r2SCAN gives Heusler AlTaNi2 a cohesive energy of 5.66 eV per atom.
HSEsol gives Li2EuGeS4 (space group I-42m) an energy of formation of -1.39 eV per atom.
PBE0 gives WCeO4Cl (space group No. 7) an energy of formation of -2.72 eV per atom.
r2SCANh gives europium(III) tungstate (Eu2W3O12) (space group No. 15) a lattice constant a of 7.662 Å, a lattice constant b of 11.397 Å, a lattice constant c of 11.458 Å and a cell angle β of 109.28 degrees.
Experiment gives CaNb2O6 (Pbcn) a formation enthalpy of -2675.2 kJ/mol, or -3.0807 eV/atom (298 K). LAK gives CaNb2O6 (space group Pbcn) an energy of formation of -3.20 eV per atom.
LDA predicts that cerium tritelluride (CeTe3) (space group No. 63) (remark: in its own antiferromagnetic order) has a net moment of 0.00 μB per atom.
r2SCAN+D3 predicts that CsCl-type GaRu has a spin moment of Ru of 0.00 μB.
r2SCAN+rVV10 gives CuBaTeF (space group No. 129) a volume of 22.5 Å³ per atom.